Calculated properties

crystal & space group & case & functional & remark & change in relaxed work of separation per B atom (bulk-to-surface segregation energy, negative if embrittling) [eV] & relative change in relaxed W$_{sep}$ vs. the pure crystal [%] & Griffith work of fracture after relaxation (both fracture surfaces together) [J/m^2] \\
\hline
Co & P63/mmc & cleavage through a sheet of interstitial B in the (0001) plane, 4.78 B per nm² or 1 per 4 primitive cells of the plane, neutral cell, cut between atomic planes 1.98 Å apart & r²SCAN on rescaled PBEsol geometries & not checked against measurements; a lower form of the guests in the crystal wasn't tried & 0.00 & -0.1 & 4.38 \\